First-principles data

According to r²SCAN, YNiRhSn [F-43m, cubic] has an unscreened plasma frequency of 3.15 eV, a root-mean-square Fermi velocity of 3.68 ×10⁵ m/s and a product of electrical resistivity ρ and carrier mean free path λ of 20.0 ×10⁻¹⁶ Ω m².
According to r²SCAN, Sc3TiPt12 [P4/mmm, tetragonal] has a Sc 3d orbital occupancy per atom of 1.9, a normalized first moment of the occupied Sc 3d projected density of states about E_F of -3.15 eV, a Ti 3d orbital occupancy per atom of 2.7, a normalized first moment of the occupied Ti 3d projected density of states about E_F of -3.02 eV, a Pt 5d orbital occupancy per atom of 8.9 and a normalized first moment of the occupied Pt 5d projected density of states about E_F of -3.50 eV.
At the r²SCAN level, Au4InBi [F-43m, cubic] shows a mean atomic volume of 20.9 Å3/atom.
According to HSE, La2MgSnC [P4/mmm] has a calculated band gap in the presence of spin-orbit coupling of 0.00 eV.
At the r²SCAN level, Ti4Zn3 [P6/mmm, hexagonal] shows a mean Bader atomic volume of titanium of 14.0 Å^3 and a mean Bader atomic volume of zinc of 17.3 Å^3.
According to r2SCAN+rVV10 shifted to the HSE06 gap, C16H32CuN14O6 [P-1, triclinic] has an E_onset (direct absorption, α = 1/μm) of 4.87 eV, a calculated optical absorption onset relative to E_g of 0.80 eV, an E_onset (direct absorption, α = 10/μm) of 5.58 eV, a direct absorption coefficient at 589 nm of 0.00 per μm and a limiting efficiency of a 0.5-micrometre-thick solar cell based on the direct absorption spectrum of 0.0 %.
According to HSE, BaCd2SbP [P3m1, trigonal] has a calculated energy band gap of 0.30 eV.
At the r2SCAN with spin–orbit coupling level, C2H14F4O5SZr [P-1] shows a r2SCAN gap with SOC of 5.21 eV.
At the r²SCAN level, Pd2CuAl [I4/mmm, tetragonal] shows a mean Bader atomic volume of palladium of 18.3 Å^3, a mean Bader atomic volume of copper of 11.3 Å^3 and a mean Bader atomic volume of aluminum of 6.5 Å^3.
At the r²SCAN level, La2NiRhSn4 [Amm2] shows a bulk modulus of 85 GPa.
At the r²SCAN level, Sr10CuRu4O20 [I4/m, tetragonal] shows a hole eff. mass (ab plane) of 6.0 m₀ and a hole eff. mass (c direction) of 34 m₀.
According to r2SCAN+rVV10, RbK2Br3 [P-3m1] has a formation energy of -1.98 eV atom⁻¹.
According to r²SCAN, Ca2Pd3GaSi4 [P-4m2, tetragonal] has a bulk modulus of 107 GPa.
At the r2SCAN+rVV10 level, TlAuPaTe4 [P2_1/m, monoclinic] shows a mean Bader atomic volume of thallium of 30.9 Å^3, a mean Bader atomic volume of gold of 23.8 Å^3, a mean Bader atomic volume of protactinium of 21.9 Å^3 and a mean Bader atomic volume of tellurium of 34.4 Å^3.
According to r²SCAN, Y8PSe3S4 [R-3m, rhombohedral] has a normalized first moment of the occupied S 3p projected density of states about E_F of -5.57 eV.
According to r²SCAN, Hf6WZn5 [Cmmm] has a CIELAB lightness L* of 78, a CIELAB a* of 0.00, a b* coordinate in CIELAB colour space of 1 and a chroma (C*_ab) of 1.